Computed values

At the G0W0@ωB97X-D3(BJ)//ωB97X-D3(BJ) level, gaseous GeMe3F (name: fluorotrimethylgermane) shows a BE of occupied level 7 (levels counted from the highest, degeneracies grouped) of 17.2 eV.

According to G0W0@ωB97X-D3(BJ)//ωB97X-D3(BJ), gaseous COBr (name: bromooxocarbon) (remark: not checked against measurements) has a BE of occupied level 7 (levels counted from the highest, degeneracies grouped) of 17.2 eV, a BE of occupied level 8 (levels counted from the highest, degeneracies grouped) of 19.7 eV, a BE of occupied level 9 (levels counted from the highest, degeneracies grouped) of 24.5 eV, a BE of occupied level 10 (levels counted from the highest, degeneracies grouped) of 25.2 eV and a BE of occupied level 11 (levels counted from the highest, degeneracies grouped) of 35.7 eV.